When Ta at the (530)[001] Σ17 symmetric tilt GB in bcc Mo (one solute per 0.87 nm² of boundary area) is calculated with DFT (r2SCAN) (remark: this method missed its lab check), the segregation energy at the preferred site with respect to the substitutional position in bulk Mo (negative = exothermic) is -0.10 eV.